Computed values

Task: estimate the GGA-PBEsol result for 1L-NbOI2 (NbOI2-type) (at +2% strain along the metal-oxygen chain axis with the other axis held, relaxed from a polar start) (remark: not checked against measurements).
Answer: lattice constant along the metal-oxygen chain axis 3.937 Å, lattice constant along the halogen-bridged axis 7.466 Å, distance between the top and bottom atomic planes 4.54 Å, metal dimerization (long minus short metal-metal distance across the halogen bridges) 1.236 Å, in-plane 2D polarization 151 pC/m and effective charge per metal atom averaged over the polar displacement 9.5 e

Task: estimate the r²SCAN+rVV10 result for a monolayer of NbOBr2 isostructural with NbOI2 (at -2% biaxial strain, relaxed from a polar start) (remark: not checked against measurements; it has no polar well).
Answer: lattice constant along the metal-oxygen chain axis 3.792 Å, lattice constant along the halogen-bridged axis 6.859 Å, distance between the top and bottom atomic planes 4.24 Å, metal dimerization (long minus short metal-metal distance across the halogen bridges) 0.943 Å, 2D stress along the metal-oxygen chain axis (positive if tensile) -3.11 N/m and 2D stress along the halogen-bridged axis (positive if tensile) -1.60 N/m

Q: What does r²SCAN+rVV10 give for an NbOI2-type monolayer of NbOCl2 (at -2% strain along the halogen-bridged axis with the other axis held, relaxed from a polar start) (remark: not checked against measurements)?
A: The lattice constant along the metal-oxygen chain axis is 3.866 Å, the lattice constant along the halogen-bridged axis is 6.547 Å, the distance between the top and bottom atomic planes is 3.92 Å, the metal dimerization (long minus short metal-metal distance across the halogen bridges) is 0.760 Å, the in-plane 2D polarization is 148 pC/m and the effective charge per metal atom averaged over the polar displacement is 9.8 e.